Calculated properties

According to r²SCAN, orthorhombic Al3Ca2Si4(010) (#36) (top layer Al, then 2 Si) has an outer atoms move out from slab middle (Al) of -0.26 Å. According to r²SCAN, orthorhombic Cu3Er2RbS5(010) (#63) (top layer RbS2, then 2 Cu) has an outer atoms move out from slab middle (Rb) of -0.17 Å and an outer atoms move out from slab middle (S) of -0.06 Å.